Computed values

Ag2In2TeSe3 (C2)
functional: r2SCAN meta-GGA
formation energy: -0.5 eV/atom

La2AlSi (Amm2), (010) surface, 9.0 Å film
functional: r2SCAN meta-GGA
work function: 3.0 eV

Mg4La2PtCu (Amm2), Zn_Cu, 1 in 4
functional: r2SCAN meta-GGA
substitution energy: -0.1 eV

PdSO4 (C2/c), H_O (site 2 of 2), 1 in 32
functional: HSE06 hybrid DFT
computed gap between filled and empty levels: 2.194 eV
net spin moment of the cell: 1 μB
largest spin moment on one atom: 0.476 μB

CoNiCuAl3 (P4mm)
functional: HSE06 hybrid DFT
remark: doubtful: it includes the strain energy of another functional's geometry
formation energy: -0.5 eV/atom

MgZr2Pt (P4mm), (110) surface, 7.0 Å film
functional: DFT (PBEsol)
work function: 3.9 eV

2H-TaSe2, Sb_Ta, 1 in 8
functional: r2SCAN meta-GGA
remark: doubtful: it includes the strain energy of another functional's geometry
substitution energy: 3.5 eV

ZrSc7Pt4Zn2 (R-3m), far pair
functional: HISS
remark: doubtful: it includes the strain energy of another functional's geometry
interaction energy of the pair (negative for attraction): -0.025 eV

Sc4AgAl3 (Pmmm), Va_Sc^{0} (next to 2 Ag and 6 Al), 32-atom cell, from the pure elements
functional: MACE-MPA-0 (machine-learned potential)
formation energy: 1.6 eV

ZrTi2N (Cmmm), Zr_i^{0}, 36-atom cell, from the pure elements
functional: r2SCAN+rVV10
formation energy: 5.7 eV

Sc6As2P3S (P-1)
functional: DFT (PBEsol)
density of states within about 0.4 eV of the Fermi level: 0.212 states/eV per atom

CsRbNa2Zn2S4 (C2)
functional: r2SCAN meta-GGA
electron effective mass: 0.29 m_e

InAl2NP2 (I-4m2), (100) surface, 3.7 Å film
functional: HISS
remark: doubtful: it includes the strain energy of another functional's geometry
surface energy: 0.7 J/m2

Ca6Mg5Al (Immm)
functional: HSE06 hybrid DFT
remark: doubtful: it includes the strain energy of another functional's geometry
formation energy: -0.1 eV/atom

BaZnSeS (P2/m)
functional: MACE-MPA-0 (machine-learned potential)
shear modulus (Hill average): 11.07 GPa
Young's modulus (Hill average): 28.61 GPa
highest zone-centre vibration of the computed cell: 263.1 cm⁻¹
energy of mixing from BaZnSe2 and BaZnS2 in the P42/m structure: 0.336 meV/atom
Poisson's ratio (Hill average): 0.292
longitudinal speed of sound in a polycrystal: 3.180 km/s

HgO (P3_221)
functional: HSE06 hybrid DFT
remark: doubtful: it includes the strain energy of another functional's geometry
formation energy: -0.3 eV/atom
experiment: formation enthalpy = -21.4 kcal/mol (hexagonal, 298 K)

Gd2CuO4 (I4/mmm), (100) surface, 7.7 Å film
functional: DFT (PBEsol)
density of states within about 0.2 eV of the Fermi level: 0.409 states/eV per atom
spin polarisation near the Fermi level: 17.02 %
largest spin moment on one atom: 6.760 μB

YZn4Ga2 (Cmmm)
functional: r2SCAN meta-GGA
volume: 17 Å³/atom

KBiSSe (R3m), Va_S^{0}, 28-atom cell
functional: DD-RSH-CAM
computed widest gap near the Fermi level: 1.451 eV
computed gap between filled and empty levels: 1.451 eV

PdNi4 (C2/m), (100) surface, 10.8 Å film
functional: MEAM (force field)
surface energy: 1.8 J/m2

W3Si5Ge (C2)
functional: DFT (PBEsol)
bulk modulus: 227 GPa

PdAuAg, (100) surface slab, about 9 Å thick (on the ordered crystal's own axes), with Cd for the outermost Ag
functional: TASK
density of states within about 0.2 eV of the Fermi level: 0.326 states/eV per atom

orthorhombic BaVS3, (010) surface, 11.4 Å film
functional: r2SCAN meta-GGA
remark: doubtful: this method may have relaxed the cell to another structure than the given one
largest spin moment on one atom: 1.010 μB

TaW5 (C2/m), W_Ta^{0}, 36-atom cell
functional: HISS
density of states within about 0.4 eV of the Fermi level: 0.271 states/eV per atom